We ran HSE06 on BaIrRhO₆ in P312, trigonal (remark: doubtful) and found that its calculated lowest direct band-gap energy E_dir is 0.617 eV.
When K4Mg2SnSi in Amm2 is calculated with r²SCAN, the calculated lowest direct band-gap energy E_dir is 0.750 eV.